Calculated properties

## Pd<sub>3</sub>In<sub>2</sub>Sb, (110) film, ~12 Å thick, indexed on the ordered crystal's axes, outermost In replaced by Ga
optB88-vdW results
electronic DOS in a window of about ±0.2 eV centered on the Fermi energy: 0.468 states/eV per atom

## CaRh<sub>2</sub>GaGe (I4mm), Si<sub>Ga</sub> defect, 1/5 substitution
r2SCAN meta-GGA results
lattice parameter a: 4.174 Å
unit-cell parameter c: 10.23 Å
mean distance between the dopant and its 5 nearest neighbours: 2.404 Å
relative change in volume per atom: -0.897 %

## In<sub>5</sub>GaSe<sub>4</sub>S<sub>2</sub> (P3m1), neutral Ga<sub>i</sub> defect, 36-site supercell, all Δμ = 0 relative to the elemental phases
GAM results
remark: doubtful: it includes the strain energy of another functional's geometry
defect formation energy: 2.13 eV

## ordered K<sub>0.6</sub>Na<sub>0.4</sub>I (Immm), (010) surface plane, 13.7 Å thick film
GAM results
electron affinity: 1.96 eV

## K2OsO2Cl4 (I4/mmm), (101) surface, 5.4 Å film
HSE06 hybrid DFT results
remark: doubtful: the cells may differ in a second way, such as a distortion that only some of them made, so their differences needn't come from the stated change
calculated bandgap: 3.38 eV

## MnPt<sub>6</sub>Zn<sub>5</sub> (Cmmm), (010) surface plane, 12.0 Å thick film
DFT (PBEsol) results
remark: not the ground state
net magnetic moment μ: 0.35 μB per atom

## ordered Mg<sub>0.4</sub>Zn<sub>0.6</sub>Se<sub>0.8</sub>Te<sub>0.2</sub> (R3m), (11-20) surface plane, 6.2 Å thick film
HSE06 hybrid DFT results
mean NN distance: 2.474 Å
vertical distance between the film's topmost and bottommost nuclei: 5.036 Å
smallest interatomic separation: 2.388 Å

## HfZr<sub>2</sub>B<sub>6</sub> (P6/mmm)
r2SCAN meta-GGA results
lattice parameter a: 5.470 Å
unit-cell parameter c: 3.525 Å

## Ba<sub>2</sub>LaRh (P4/nmm), (100) surface plane, 10.2 Å thick film
r2SCAN+rVV10 results
calculated bandgap: 0.00 eV

## ScCuB (Cmcm), (100) surface, 3.4 Å film
r2SCAN meta-GGA results
work function φ: 3.40 eV

## GeSi<sub>5</sub> (P2<sub>1</sub>/m), (010) surface plane, slab thickness 7.7 Å, H-passivated
r2SCAN+rVV10 results
excess energy per unit surface area vs. the bulk and free H<sub>2</sub> molecules: 0.273 J/m²

## VPd (Pnma)
r2SCAN meta-GGA results
volume per atom: 13.9 A^3/atom

## Au<sub>4</sub>Cu<sub>2</sub>Zn<sub>3</sub> (C2/m)
PET-MAD-S 1.6 (machine-learned potential) results
Voigt–Reuss–Hill shear modulus: 25.37 GPa
modulus of elasticity (Hill average): 70.93 GPa
Poisson's ratio (Hill): 0.398
isotropic aggregate V<sub>P</sub>: 3.317 km s⁻¹
polycrystalline shear wave velocity: 1.367 km s⁻¹
Debye temperature (elastic): 186.3 K

## In4PAsSb2 (Amm2)
PET-OMAD-S (machine-learned potential) results
E<sub>f</sub>: -0.11 eV per atom

## α-lithium magnesium nitride (F-43m), (110) surface plane, 7.0 Å thick film
r2SCAN+rVV10 results
electron affinity: 2.63 eV

## TaNbC2 (R-3m), N substituting for C (next to 6 Ta), 25% N
DFT (PBEsol) results
electronic DOS in a window of about ±0.4 eV centered on the Fermi energy: 0.340 states/eV per atom